formula, system, theory, remark, result
β-Si3N4(0001) with NH2 and NH coverages of 6.0 and 6.0 nm⁻², "band of the bend of NH bonded to two Si (the higher in wavenumber of 2 such; one mode per cell) at the reacting site before the step N-MoF5* + NH3 → N-MoF4(NH2)* + HF (earlier: MoF6 binds at N-H and loses F as HF; one surface proton had also moved), 1.5 nm² cell", DFT-PBEsol, not checked against measurements, "infrared intensity (per cell, field normal to the surface) 5.8 km/mol"
"hydroxylated monoclinic HfO2(-111), with 2.3 terminal OH and 2.3 bridging OH per nm²", "band of the bend of OH bonded to Hf and In (the lower in wavenumber of 2 such; one mode per cell) at the reacting site after the step O-H* + InMe3 → O-InMe2* + CH4, 1.3 nm² cell", DFT-PBEsol, "not checked against measurements; another conformer than in r2SCAN+rVV10; noisy force constants; the product may have lower forms; rough, from few k-points", "infrared intensity (per cell, summed over both in-plane directions) 83 km/mol"
H:Si0.5Ge0.5(100)-2×1 with both atoms of every dimer singly H-terminated, "band of the bend of GeH bonded to three Si (2 modes per cell) at the reacting site after the step Si-H* + Hf(NEtMe)4 → Si-Hf(NEtMe)3* + HNEtMe, 1.2 nm² cell", DFT-PBEsol, not checked against measurements; one random arrangement of the alloy; the product may have lower forms, "infrared intensity (per cell, field normal to the surface) 0.1 km/mol"
amorphous InGaZnO4 with 6.9 OH/nm², "band of the symmetric Si-Cl stretch of Cl bonded to Si (mixed with the skeletal bend at Si bonded to two Cl, O and Si; Si-Si stretch of Si bonded to three Cl and Si; the 3rd highest in wavenumber of 3 such; one mode per cell) at the reacting site after the step O-H* + Si2Cl6 → O-Si(SiCl3)Cl2* + HCl (SiCl3 = trichlorosilyl), 1.2 nm² cell", rev-vdW-DF2, "not checked against measurements; one small patch, and a learned potential made the glass; the product may have lower forms", "infrared intensity (per cell, field normal to the surface) 6.1 km/mol"
Q³ α-cristobalite SiO2(101) surface (4.9 SiOH nm⁻²), "band of the torsion of OH bonded to Mo (the lower in wavenumber of 2 such; one mode per cell) at the reacting site after the step O-MoCl3(OH)* + H2O → O-MoCl2(OH)2* + HCl (earlier: MoCl5 binds at O-H and loses Cl as HCl, then H2O replaces the grafted group's Cl with OH, releasing HCl), 1.6 nm² cell", DFT-PBEsol, not checked against measurements; the product may have lower forms, "infrared intensity (per cell, field normal to the surface) 45 km/mol"
Si(100)-(2×1) surface made up of H–Si–Si–OH dimers with all OH groups on one side of the row, "band of the Hf-O stretch of O bonded to Hf and Si (mixed with the motion of the slab's own bonds; Si-O stretch of O bonded to Hf and Si; one mode per cell) at the reacting site after the step O-H* + Hf(NEtMe)4 → O-Hf(NEtMe)3* + HNEtMe, 1.2 nm² cell", rev-vdW-DF2, not checked against measurements; the product may have lower forms, "infrared intensity (per cell, field normal to the surface) 6.9 km/mol"
"sphalerite-type ZnS(110) with a 2:1 mix of molecular and dissociated (SH + H) H2S, totaling one molecule per surface Zn", "band of the bend of SH bonded to Hf and Zn (the highest in wavenumber of 4 such; one mode per cell) at the reacting site after the step S-H* + HfCl4 → S-HfCl3* + HCl, 1.2 nm² cell", DFT-PBEsol, not checked against measurements; the product may have lower forms, "infrared intensity (per cell, field normal to the surface) 6.1 km/mol"
bare Ru(0001), "band of the symmetric N-C stretch of CH3 bonded to N (one mode per cell) at the reacting site after the step SiMe3* → SiMe2* + Me* (earlier: SiMe3(NMe2) dissociates at its bond to NMe2), 1.0 nm² cell", r2SCAN+rVV10, not checked against measurements; the product may have lower forms, "infrared intensity (per cell, field normal to the surface) 5.3 km/mol"
bare Rh(111), "band of the bend of CH bonded to two C and Ru (mixed with the C-C stretch of CH bonded to two C and Ru; the highest in wavenumber of 6 such; 2 modes per cell) at the reacting site after the step RuCp2 → Ru(C5H5)* + C5H5*, 1.0 nm² cell", DFT-PBEsol, not checked against measurements; the product may have lower forms, "infrared intensity (per cell, field normal to the surface) 0.0 km/mol"
clean (0001) face of α-phase Al2O3, "band of the Al-N stretch of N bonded to Al and two C (mixed with the motion of the slab's own bonds; symmetric N-C stretch of CH3 bonded to N; one mode per cell) at the reacting site after the step SiMe2(NMe2)2 → SiMe2(NMe2)* + NMe2*, 1.4 nm² cell", rev-vdW-DF2, "not checked against measurements; other bonds also changed, which the equation doesn't show; the product may have lower forms; less sure, as it couples to atoms that were held", "infrared intensity (per cell, field normal to the surface) 34 km/mol"
bare InAs(110), "band of the antisymmetric deformation of CH3 bonded to N (3 modes per cell) at the reacting site after the step SiMe3(NMe2) → SiMe3* + NMe2*, 1.6 nm² cell", rev-vdW-DF2, not checked against measurements; the product may have lower forms, "infrared intensity (per cell, field normal to the surface) 2.8 km/mol"
"(NH2 + H)/AlN(10-10) at full coverage (one NH2 atop each surface Al, one H atop each surface N)", "band of the Hf-N stretch of NH bonded to Al and Hf (mixed with the Hf-N stretch of NH2 bonded to Hf; one mode per cell) at the reacting site before the step N-H* + N-Hf(NH2)3* → (N)2Hf(NH2)2* + NH3 (earlier: HfCl4 binds at N-H and loses Cl as HCl, then NH3 replaces the grafted group's Cl with NH2, releasing HCl (three times)), 0.9 nm² cell", r2SCAN+rVV10, "not checked against measurements; less sure, as it couples to atoms that were held", "infrared intensity (per cell, field normal to the surface) 3.3 km/mol"